At the r²SCAN+rVV10 level, P21/c HfO2 (clamped to the polar phase's (101) plane at -3% biaxial strain, in its own lowest orientation) (remark: the monoclinic phase is strongly distorted) shows an effective coordination number of Hf of 6.3, an average bond length l_av of Hf of 2.105 Å, an effective coordination number of O of 3.2 and an average bond length l_av of O of 2.109 Å.